compound & space group & theory & bare intraband plasma frequency ħω_p [eV] & minimum principal-axis bare plasma energy ħω_p,min [eV] & ħω of the lowest plasmon [eV] & solar energy absorption of an opaque layer [%] & fraction of daylight transmitted by a 10-nm-thick film [%] & spectral extent of optical hyperbolicity [eV] \\
\hline
MgNb$_3$Ru$_4$ & I4/mmm, #139 & r²SCAN & 3.42 & 2.50 & 12.68 & 42 & 11 & 0.00 \\